Compound & Symmetry & System & Method & Work function [eV] \\
\hline
Heusler LiIrGa$_{2}$ (110) surface & - & 6.4 Å thin film & DFT (LDA) & 4.4 \\
TiNb2N3 & Cmcm & (010) surface, 15.3 Å film & r2SCAN+SOC & 3.7 \\